First-principles data

When an In atom (bonded to 5 O; 3.79 Å from the defect) at interstitial H (charge -1; as H on metal; nearest metals Ga at 1.6 Å, In at 2.6 Å, Zn at 2.7 Å, In at 3.4 Å and Ga at 3.6 Å) in low-density a-InGaZnO<sub>4</sub> (ρ = 4.75 g/cm³) is calculated with LAK on r2SCAN geometries (remark: such values missed their lab check, which had only other elements; a learned potential made the glass; usually not the lowest form at this charge), the ¹¹⁵In nuclear quadrupole coupling constant (C_Q) is 315 MHz.

We ran HSE06 on r2SCAN geometries on an In atom (bonded to 5 O at 2.03 to 2.18 Å) in a-In–Ga–Zn–O with cation ratio In:Ga:Zn = 5:1:6 (defect-free, quenched sample 4) (remark: such values missed their lab check, which had only other elements; a learned potential made the glass) and found that its ¹¹⁵In nuclear quadrupole coupling constant (C_Q) is 122 MHz.

We ran LAK on r2SCAN geometries on an In atom (bonded to 6 O; to 7 O without the defect; 3.25 Å from the defect) at an O vacancy holding one H (charge -1; as H on metal; the missing O was bonded to 2 In and 1 Ga; nearest metals In at 2.0 Å, In at 2.0 Å, In at 3.4 Å, In at 3.4 Å and In at 3.5 Å) in a-InGaO (In:Ga = 3:1) (remark: such values missed their lab check, which had only other elements; a learned potential made the glass; metals trap two of the electrons, and in HSE06 such forms are almost never as stable as charge +1) and found that its ¹¹⁵In nuclear quadrupole coupling constant (C_Q) is 156 MHz.

We ran LAK on r2SCAN geometries on an In atom (bonded to 6 O; 3.56 Å from the defect) at interstitial H (charge -1; as a hydroxyl; nearest metals Ga at 2.7 Å, Zn at 2.7 Å, In at 2.9 Å, In at 2.9 Å and In at 3.1 Å) in amorphous In-Ga-Zn oxide (In:Ga:Zn = 2:2:1) (remark: such values missed their lab check, which had only other elements; a learned potential made the glass; metals trap two of the electrons, and in HSE06 such forms are almost never as stable as charge +1) and found that its ¹¹⁵In nuclear quadrupole coupling constant (C_Q) is 203 MHz.

When an In atom (bonded to 5 O; to 6 O without the defect; 2.56 Å from the defect) at an O vacancy holding one H (charge -1; as H on metal; the missing O was bonded to 3 In and 1 Ga; nearest metals In at 2.2 Å, In at 2.2 Å, Ga at 2.6 Å, In at 2.9 Å and In at 3.0 Å) in a-In–Ga–Zn–O with cation ratio In:Ga:Zn = 4:1:1 is calculated with r²SCAN (remark: such values missed their lab check, which had only other elements; a learned potential made the glass; metals trap two of the electrons, and in HSE06 such forms are almost never as stable as charge +1; includes a lasting rearrangement of the glass; the sign means little, as η is near 1), the ¹¹⁵In nuclear quadrupole coupling constant (C_Q) is -185 MHz and the quadrupolar asymmetry is 0.91.

When an In atom (bonded to 6 O; 3.08 Å from the defect) at interstitial H (charge -1; as H on metal; nearest metals In at 1.8 Å, Ga at 2.2 Å, Zn at 2.3 Å, In at 3.1 Å and In at 3.3 Å) in amorphous In-Ga-Zn oxide (In:Ga:Zn = 3:1:2) is calculated with HSE06 on r2SCAN geometries (remark: such values missed their lab check, which had only other elements; a learned potential made the glass; usually not the lowest form at this charge; the sign means little, as η is near 1), the ¹¹⁵In nuclear quadrupole coupling constant (C_Q) is 319 MHz.

We ran HSE06 on r2SCAN geometries on an In atom (bonded to 5 O; to 6 O without the defect; 2.44 Å from the defect) at an O vacancy (charge +2; the missing O was bonded to 2 In and 1 Zn; nearest metals Zn at 2.0 Å, In at 2.4 Å, In at 2.6 Å, In at 3.1 Å and Zn at 3.1 Å) in a-In–Ga–Zn–O with cation ratio In:Ga:Zn = 4:2:3 (remark: such values missed their lab check, which had only other elements; a learned potential made the glass) and found that its ¹¹⁵In nuclear quadrupole coupling constant (C_Q) is -127 MHz.

When an In atom (bonded to 6 O at 2.07 to 2.33 Å) in a-In–Ga–Zn–O with cation ratio In:Ga:Zn = 10:1:1 (defect-free, quenched sample 1) is calculated with r2SCAN with semicore states (remark: such values missed their lab check, which had only other elements; a learned potential made the glass), the ¹¹⁵In nuclear quadrupole coupling constant (C_Q) is 169 MHz.

When an In atom (bonded to 6 O at 2.09 to 2.35 Å) in a-In–Ga–Zn–O with cation ratio In:Ga:Zn = 2:1:1 (defect-free, quenched sample 5) is calculated with r2SCAN with semicore states (remark: such values missed their lab check, which had only other elements; a learned potential made the glass; the sign means little, as η is near 1), the ¹¹⁵In nuclear quadrupole coupling constant (C_Q) is 184 MHz.

When an In atom (bonded to 6 O; 2.82 Å from the defect) at interstitial H (charge -1; as a hydroxyl; nearest metals In at 2.7 Å, In at 2.8 Å, In at 2.9 Å, In at 3.0 Å and In at 3.1 Å) in non-crystalline In<sub>2</sub>O<sub>3</sub> is calculated with HSE06 on r2SCAN geometries (remark: such values missed their lab check, which had only other elements; a learned potential made the glass; it may ionize in a larger cell; metals trap two of the electrons, and in HSE06 such forms are almost never as stable as charge +1), the ¹¹⁵In nuclear quadrupole coupling constant (C_Q) is -306 MHz.